Computed values

At the HSE06-D3(BJ)//r²SCAN+rVV10 level, the reaction N-H* + Ti(NMe2)4 → N-Ti(NMe2)3* + HNMe2 (first ligand exchange) on NH2/H-terminated AlN(10-10) (one NH2 per surface Al, one H per surface N) (0.93 nm² cell) (remark: other bonds change too) shows a computed gap of the thin slab with its surface states (after the step, with any gaseous product gone) of 2.96 eV, a highest occupied level of the slab (after the step, with any gaseous product gone, relative to vacuum) of -4.42 eV and a lowest unoccupied level of the slab (after the step, with any gaseous product gone, relative to vacuum) of -1.47 eV.
According to HSE06-D3(BJ)//r²SCAN+rVV10, the etch step (*CH2)SiF3 + HCl(g) → *CH3 + SiClF3(g) (HCl breaking the last Si-C back bond) on α-cristobalite SiO2(101) slab terminated by 4.9 single Si–OH groups per nm² of surface (1.63 nm² cell) has a computed gap of the thin slab with its surface states (before the step) of 7.75 eV, a highest occupied level of the slab (before the step, relative to vacuum) of -9.18 eV, a lowest unoccupied level of the slab (before the step, relative to vacuum) of -1.43 eV, a computed gap of the thin slab with its surface states (at the transition state) of 7.30 eV, a computed gap of the thin slab with its surface states (after the step, with any gaseous product gone) of 7.57 eV and a highest occupied level of the slab (after the step, with any gaseous product gone, relative to vacuum) of -8.84 eV.
According to HSE06-D3(BJ)//r²SCAN+rVV10, the etch step (*Ge)SiH2(OH) → *GeH + SiH(OH)(g) (SiH(OH) leaving) on Ge(111), with one H on each top Ge atom (1.25 nm² cell) (remark: its k-points omit Γ, so the gap may be too wide) has a computed gap of the thin slab with its surface states (before the step) of 1.82 eV, a highest occupied level of the slab (before the step, relative to vacuum) of -5.02 eV, a lowest unoccupied level of the slab (before the step, relative to vacuum) of -3.21 eV, a computed gap of the thin slab with its surface states (after the step, with any gaseous product gone) of 1.82 eV, a highest occupied level of the slab (after the step, with any gaseous product gone, relative to vacuum) of -4.87 eV and a lowest unoccupied level of the slab (after the step, with any gaseous product gone, relative to vacuum) of -3.06 eV.